| Crystal | Symmetry | Functional | Result |
|---|---|---|---|
| SrMg2InO | P4/mmm | OFR2 | electronic DOS in a window of about ±0.4 eV centered on the Fermi energy 0.345 states/eV per atom |
| Cr5W | No. 65 | BEEF-vdW | electronic DOS in a window of about ±0.4 eV centered on the Fermi energy 0.769 states/eV per atom |
| CoHfRuSc | No. 99 | DFT-r2SCAN | electronic DOS in a window of about ±0.4 eV centered on the Fermi energy 0.356 states/eV per atom; near-EF spin polarization 26.19 %; largest on-site spin moment 1.173 Bohr magnetons |
| Ag3Sn | Imm2 | rev-vdW-DF2 | electronic DOS in a window of about ±0.4 eV centered on the Fermi energy 0.292 states/eV per atom |